Within DD-PBE0 on HSE06 geometries, a selenium-for-oxygen substitution in monoclinic zirconium dioxide (S = 1/2 center of charge -1 and roughly C1 symmetry, on the O site coordinated by 3 Zr at 2.09 Å on average) is found to have a total spin population on the O atoms of 0.28 electrons, a total spin population on the Se atoms of 0.01 electrons and a total spin population on the Zr atoms of 0.71 electrons.
N on As's site next to a vacancy of As in zinc-blende GaAs [F-43m] (net spin 1 μB at charge 0 and 0 μB at charge -1, in a metastable form at charge 0) was studied in HISS (remark: one charge is never the lowest (negative U); one vibration describes it poorly; such values missed their lab check), where its Huang–Rhys factor in charge state 0, starting from the geometry of charge state -1 equals 70, its effective mode energy in charge state 0, one-dimensional 0/-1 configuration coordinate equals 11 meV, its Huang–Rhys factor in charge state -1, starting from the geometry of charge state 0 equals 44, its effective mode energy in charge state -1, one-dimensional 0/-1 configuration coordinate equals 13 meV, its emission bandwidth at 0 K for electron capture by a center of charge 0 equals 0.10 eV and its emission bandwidth at 0 K for hole capture by a center of charge -1 equals 0.11 eV.
A silicon-for-phosphorus substitution in ordered In0.5Al0.5P [P-4m2] was studied in r2SCAN with HSE06 band edges (remark: this method missed its lab check), where its (-1/0) charge transition level above the VBM equals 0.71 eV and its (-1/0) charge transition level below the CBM equals 1.56 eV.
An ordered monolayer of the alcohol C18H38O (R-OH → RO* + H*, R = octadecyl, H* on a surface anion) on clean wz-ZnO(10-10) surface (areal density 3.98 nm⁻², 2-molecule supercell) was studied in rev-vdW-DF2 (remark: this kind of calculation missed its lab check; such tilts were far too large; protons moved, so the layer isn't quite the equation's product), where its mean chain tilt from the substrate normal equals 47 degrees.
Vacancy-assisted manganese migration in niobium disilicide [P6_222] (replacing niobium, with a niobium-site vacancy as its partner) was studied in PBEsol on r2SCAN geometries (remark: the same calculation in r2SCAN missed its lab check; an upper bound; a lower path may be missing), where its extrinsic diffusion activation energy (fixed vacancy concentration) equals 4.62 eV.
The reaction Si-O + HBr → Si-Br + H-O of one molecule with one Si-O bond in amorphous Si4O5N2 network (local geometry of one site picked for low-energy transition and final states: 1.64 Å bond from the attacked Si (3 O and 1 N ligands) to the leaving O (bound to 2 Si, 94° apart)) was studied in PBE0-D3(BJ) on r2SCAN+rVV10 geometries (remark: barely checked against measurements; a learned potential made the glass; probably about 0.2 eV too low, to judge by coupled cluster on molecules), where its energy of the activated complex relative to the free gas and the bare glass equals -0.09 eV and its ΔE‡ relative to the molecule's lowest minimum beside the bond equals 0.36 eV.
Within r²SCAN, Ag at the coincidence-site interface formed by joining Cu(111) to W(110) (1 solute per 1.11 nm², 10:8 surface unit cell match, twist angle 5.3°, W strain -0.3% and -2.3%) (remark: not checked against measurements; an idealized interface, with no sites tried inside the W) is found to have a solute segregation energy to the lowest-energy site from a substitutional site in bulk Cu (negative if bound) of -0.07 eV.
The etch step (*N)2(*NH)SiF + H2O(g) → (*N)2SiF(OH)···*NH2 (H2O adding across the Si-N back bond (to *NH)) on amorphous Si3N4 with 4.3 F and 4.3 NH per nm² (at the Si that starts bonded to F at 1.59, N at 1.69, N at 1.80 and N at 1.84 Å, 1.16 nm² cell) was studied in HSE06-D3(BJ)//r2SCAN+rVV10 (remark: r2SCAN+rVV10 missed its lab check on barriers; its edge-sharing tetrahedra may be unusually reactive; one patch of a glass that a learned potential made; one site of one small amorphous model; other bonds change too; the surface is metastable, as it has a lower form), where its ΔE‡_rev equals 3.79 eV.
neodymium-doped ZrO2, antipolar orthorhombic phase (Pbca), 6.25% of cation sites doped, 1.56% of oxygen sites vacant as compensation (in-plane cell vectors of the polar phase's (001) plane scaled by +2% biaxial strain, own orientation of lowest energy, one special quasi-random Zr30Nd2O63 cell) was studied in r²SCAN (remark: not checked against measurements), where its min(a_pc, b_pc, c_pc) equals 4.994 Å, its intermediate-length cell edge in the pseudocubic setting equals 5.198 Å and its longest pseudocubic lattice parameter equals 5.417 Å.
Within r²SCAN, the recoil ejection of F from the surface of initially bare TiN(100), then modified (N replaced by 3 F: 8.4 per nm²) (kick along the outward normal to the F atom, which has 1 F-Ti bond to the surface and is outermost, 0.71 nm² cell at 0 K) (remark: not checked against measurements) is found to have an energy cost of removing a neutral fluorine atom with all atomic positions fixed of 6.29 eV.
Within LAK with a full core hole on r2SCAN geometries, a hydroxyl's O at interstitial H (charge +1) in amorphous InGaZnO4 generated with a cooling rate of 3 K/ps (remark: such values missed their lab check; a learned potential made the glass; some sites include a lasting rearrangement of the glass) is found to have a centroid of the O K-edge X-ray absorption spectrum from 528 to 548 eV, broadened by 1 eV, aligned to the experimental peak of ZnO and averaged over the 3 O sites coordinated by 1 In and 1 Zn of 539.29 eV, a centroid of the O K-edge X-ray absorption spectrum from 528 to 548 eV, broadened by 1 eV, aligned to the experimental peak of ZnO and averaged over the 4 O sites coordinated by 1 In and 2 Zn of 539.39 eV, a site-averaged O K-edge onset shift ΔE_onset (33 sites, relative to the same atom in the defect-free cell) of 1.84 eV, a ΔE_onset (O K-edge XAS, same atom with defect minus without, min over 33 sites) of 0.97 eV, an edge-onset shift ΔE in the O K-edge absorption spectrum versus the same atom in the defect-free host, highest of 33 sites of 2.86 eV and an O K-edge NEXAFS onset shift scatter (1σ, N = 33 sites) of 0.36 eV.
the homogeneous gas reaction in which SnH3(CH3) and AlH3 swap ligands to yield SnH4 and AlH2(CH3) was studied in PBE0-D3(BJ)//ωB97X-D3(BJ) (remark: not checked against measurements), where its heat of reaction ΔH at 298 K equals -23.5 kJ/mol.
Within LAK on r2SCAN geometries, an O atom (bonded to 1 In, 1 Ga and 1 Zn; 3.03 Å from the defect) at interstitial H (charge +1; as a hydroxyl; nearest metals Ga at 2.4 Å, Zn at 2.4 Å, Ga at 2.9 Å, Zn at 3.0 Å and In at 3.3 Å) in amorphous In-Ga-Zn oxide (In:Ga:Zn = 2:1:2) (remark: such values missed their lab check; a learned potential made the glass) is found to have a ¹⁷O quadrupole coupling C_Q (eQV_zz/h) of -3.35 MHz.
a shorted capacitor of polar (Pca21) Hf0.5Zr0.5O2 (001) between O-ended IrO2(100) electrodes (8 cation planes thick, ordered alloy, rutile IrO2 strained to fit the film, abrupt single-domain model, polarization counted from cubic fluorite, with 1 O removed for each outermost cation at its top interface, polarized away from the top interface) was studied in RPBE on r2SCAN+rVV10 geometries (remark: not checked against measurements; an electrode reconstructed), where its out-of-plane E-field in the film (negative if depolarizing) equals -4.8 MV/cm.
Within DD-PBE0 on HSE06 geometries, a beryllium–zinc defect pair (Be_Al–Zn_Al) in w-aluminum nitride (charge +1, spin 3/2, about Cs symmetry, nucleus: Zn with 4 N at 1.91 to 2.17 Å, part of the defect, 5.13 Å from the atom with the most spin) (remark: a lower, rearranged state exists; a state with opposed spins is lower; the ground state is unsure; the isotropic part lacks core polarization) is found to have an isotropic hyperfine coupling constant of ⁶⁷Zn of -45.6 MHz and a ⁶⁷Zn dipolar hyperfine coupling T (A∥ = a_iso + 2T) of -1.53 MHz.
Within HISS + transition-state theory with a kT/h prefactor, an O vacancy near an interface of the HfO2/SiO2/Si(110) stack (0.1 Å into the amorphous HfO2 from interface 2, the first interface of SiO2 with HfO2, total charge +1, reaction: H in the O vacancy → the vacancy + H on a nearby anion) (remark: one path at one site in one model; an end point may not be fully relaxed; not checked against measurements) is found to have a log10 of the ZPE-corrected forward rate constant in s⁻¹ at 125 °C of -34.5, a log10 of the ZPE-corrected forward rate constant in s⁻¹ at 400 °C of -14.9, a log10 of the ZPE-corrected reverse rate constant in s⁻¹ at 125 °C of -1.3 and a log10 of the ZPE-corrected reverse rate constant in s⁻¹ at 400 °C of 4.7.
•Si≡(Ge,O,Si) dangling bond near the interface of the HfO2/SiO2/Si0.5Ge0.5(001) stack with the Si0.5Ge0.5 strained to Si (0.7 Å into the Si0.5Ge0.5 from interface 1, the upper (001) face of Si0.5Ge0.5 against SiO2, total charge 0, reaction: among the atoms of Si• + H2S, a step that breaks Ge-Si, Hf-S and S-H and forms Si-H and Si-S) was studied in LC-ωPBE + transition-state theory with a kT/h prefactor (remark: one path at one site in one model; a more direct path may be much lower; not checked against measurements), where its log10 of the ZPE-corrected forward rate constant in s⁻¹ at 125 °C equals -11.6, its log10 of the ZPE-corrected forward rate constant in s⁻¹ at 400 °C equals -1.4, its log10 of the ZPE-corrected reverse rate constant in s⁻¹ at 125 °C equals -7.3 and its log10 of the ZPE-corrected reverse rate constant in s⁻¹ at 400 °C equals 1.2.
Within LAK on r2SCAN geometries, an O atom (neighbours Ga at 1.88 Å (which has 4 O), Ga at 1.91 Å (3 O), Zn at 2.01 Å (4 O); 5.33 Å from the defect) at an O vacancy holding one H (charge 0; as H on metal; the missing O was bonded to 2 Ga and 1 Zn; nearest metals Ga at 1.5 Å, Zn at 2.0 Å, In at 3.0 Å, Zn at 3.2 Å and Zn at 3.3 Å) in non-crystalline In–Ga–Zn oxide with [In]:[Ga]:[Zn] = 1:1:2 (remark: a learned potential made the glass; this form is never the stable one in HSE06) is found to have an atomic s spin population ρ_s in the PAW sphere of 0.011 electrons and a p-orbital spin population in the atom's PAW sphere of 0.050 electrons.
The recoil ejection of HfF from the surface of rearranged form of amorphous HfO2 with F, then modified (O replaced by 2 F: 1.7 per nm²) (kick along the outward surface normal applied to HfF as a unit, 5 Hf-O and 2 Hf-F surface bonds, Hf 3.35 Å beneath the topmost atom, 1.19 nm² supercell, T = 0 K) was studied in r²SCAN (remark: not checked against measurements; a learned potential made the glass), where its rigid separation energy of neutral HfF from the surface (no atoms relaxed) equals 20.42 eV.
the aqueous cleavage of the Si-O bond of Si(CH3)2F-OSiH3 (a cluster model of a low-k organosilicate) by water (helped by H3PO4) (3 further explicit waters, etchant at 1 mol/L, associative path) was studied in PBE0-D3(BJ)/SMD//B3LYP-D4 (remark: this method missed its lab check; the change with temperature is unreliable), where its common logarithm of the transition-state theory (TST) rate per bond per second in 1 molar etchant at 80 °C equals -1.5 and its common logarithm of the transition-state theory (TST) rate per bond per second in 1 molar etchant at 160 °C equals -0.8.
Within r2SCAN on PBEsol geometries, random substitution of tungsten by nickel in tungsten [Im-3m] (3.0 defects per 100 lattice sites) is found to have an approx. W share of PDOS(E_F) of 92 % and an approx. Ni share of PDOS(E_F) of 8 %.
Within r²SCAN, a Ga atom (bonded to 4 O; 3.53 Å from the defect) at interstitial H (charge -1; as H on metal; nearest metals Zn at 1.7 Å, Ga at 1.7 Å, Ga at 2.6 Å, Ga at 2.6 Å and Ga at 3.3 Å) in amorphous Ga-Zn mixed oxide with a molar Ga-to-Zn ratio of 5:1 (remark: such values missed their lab check; a learned potential made the glass; usually not the lowest form at this charge) is found to have a ⁷¹Ga quadrupolar coupling constant C_Q of 15.5 MHz and an asymmetry η_Q of the quadrupole coupling tensor of 0.67.
the gas-phase addition reaction of RuOF4 with HF giving Ru(OH)F5 was studied in ωB97X-D3(BJ) (remark: spin-contaminated), where its ΔS_r(T = 298 K, P = 1 bar) equals -106.1 J/(mol K) and its reaction zero-point energy change ΔE_ZPE equals 2.2 kJ/mol.
The band of the O-H stretch of hydrogen-bonded OH bonded to Mo (one mode per cell) at the reacting site after the step O-MoCl3(OH)* + H2O → O-MoCl2(OH)2* + HCl (earlier: MoCl5 binds at O-H and loses Cl as HCl, then H2O replaces the grafted group's Cl with OH, releasing HCl) on α-cristobalite SiO2(101) surface with 4.9 single silanol groups per nm² (slab model with a cell area of 1.6 nm²) was studied in r2SCAN+rVV10 (remark: such values missed their lab check in r2SCAN+rVV10; the product may have lower forms; rough for a hydrogen-bonded group), where its 0→1 transition wavenumber (Morse oscillator estimate) equals 2878 cm^-1.